| crystal | space group | case | functional | remark | log10 of the equilibrium concentration per lattice site at 400 °C (stoichiometric crystal) | log10 of the equilibrium concentration per lattice site at 400 °C (0.2 at.% excess Si) | log10 of the equilibrium concentration per lattice site at 400 °C (0.2 at.% excess W) |
|---|---|---|---|---|---|---|---|
| tungsten silicide (WSi₂) | I4/mmm | Si vacancy | r²SCAN + dilute-defect thermodynamics with r²SCAN vibrations | this method missed its lab check on diffusion in compounds; may not be converged with the cell's size | -14.5 | -20.6 | -3.8 |